Calculated properties

r²SCAN+rVV10 run on ReRb2OCl5 [I4mm] finished: per-atom electron population of the occupied Cl(3p) states = 5.5, mean energy of the filled chlorine 3p states measured from the valence band edge = -3.40 eV
r²SCAN run on Sc3RhPdGa3Ge [P-6] finished: per-atom electron population of the occupied Ge(4p) states = 3.2, centre of gravity of the occupied Ge 4p states with respect to the Fermi energy = -2.92 eV
r²SCAN run on Y3Al2Si2 [Immm] finished: per-atom electron population of the occupied Y(4d) states = 2.1, centre of gravity of the occupied Y 4d states with respect to the Fermi energy = -1.87 eV, per-atom electron population of the occupied Al(3p) states = 2.3, centre of gravity of the occupied Al 3p states with respect to the Fermi energy = -3.05 eV, per-atom electron population of the occupied Si(3p) states = 3.1, centre of gravity of the occupied Si 3p states with respect to the Fermi energy = -2.64 eV
r²SCAN run on langasite-type TaGa3Sr3Si2O14 finished: per-atom electron population of the occupied Ga(4s) states = 0.5, mean energy of the filled gallium 4s states measured from the valence band edge = -5.59 eV, per-atom electron population of the occupied Ga(4p) states = 0.8, mean energy of the filled gallium 4p states measured from the valence band edge = -3.33 eV, per-atom electron population of the occupied Ta(5d) states = 2.3, mean energy of the filled tantalum 5d states measured from the valence band edge = -3.18 eV
r²SCAN+U+rVV10 run on Rb2NiHCl6 [C2/m] finished: per-atom electron population of the occupied Cl(3p) states = 5.5, mean energy of the filled chlorine 3p states measured from the valence band edge = -1.38 eV
r²SCAN run on BiNi2Y6 [Immm] finished: per-atom electron population of the occupied Y(4d) states = 2.1, centre of gravity of the occupied Y 4d states with respect to the Fermi energy = -1.57 eV, per-atom electron population of the occupied Ni(3d) states = 8.9, centre of gravity of the occupied Ni 3d states with respect to the Fermi energy = -2.01 eV, per-atom electron population of the occupied Bi(6s) states = 1.6, centre of gravity of the occupied Bi 6s states with respect to the Fermi energy = -11.51 eV
r²SCAN run on Na5B2P3O13 [P2_1] finished: per-atom electron population of the occupied B(2p) states = 1.1, mean energy of the filled boron 2p states measured from the valence band edge = -6.27 eV, per-atom electron population of the occupied P(3p) states = 1.1, mean energy of the filled phosphorus 3p states measured from the valence band edge = -4.98 eV, per-atom electron population of the occupied O(2p) states = 5.0, mean energy of the filled oxygen 2p states measured from the valence band edge = -2.74 eV
r²SCAN+rVV10 run on Tl3Y3HfS8 [R-3m] finished: per-atom electron population of the occupied Tl(6s) states = 1.9, mean energy of the filled thallium 6s states measured from the valence band edge = -4.44 eV, per-atom electron population of the occupied Tl(6p) states = 0.9, per-atom electron population of the occupied Y(4d) states = 1.8, per-atom electron population of the occupied Hf(5d) states = 2.5, per-atom electron population of the occupied S(3p) states = 4.7
r²SCAN run on Sc5Zr5Ga6 [Amm2] finished: per-atom electron population of the occupied Ga(4p) states = 2.7, centre of gravity of the occupied Ga 4p states with respect to the Fermi energy = -1.64 eV
r²SCAN run on Zn2Ta [P6_3/mmc] finished: per-atom electron population of the occupied Ta(5d) states = 4.6, centre of gravity of the occupied Ta 5d states with respect to the Fermi energy = -1.51 eV, per-atom electron population of the occupied Zn(3d) states = 9.9, centre of gravity of the occupied Zn 3d states with respect to the Fermi energy = -7.39 eV
r²SCAN run on AlMgH5 [C222_1] finished: per-atom electron population of the occupied Al(3p) states = 1.9, mean energy of the filled aluminum 3p states measured from the valence band edge = -3.28 eV, per-atom electron population of the occupied H(1s) states = 1.4, mean energy of the filled hydrogen 1s states measured from the valence band edge = -2.46 eV
r²SCAN run on GaF3 [Pnma] finished: per-atom electron population of the occupied Ga(4s) states = 0.4, mean energy of the filled gallium 4s states measured from the valence band edge = -5.19 eV, per-atom electron population of the occupied Ga(4p) states = 0.6, mean energy of the filled gallium 4p states measured from the valence band edge = -2.93 eV, per-atom electron population of the occupied F(2p) states = 5.6, mean energy of the filled fluorine 2p states measured from the valence band edge = -1.37 eV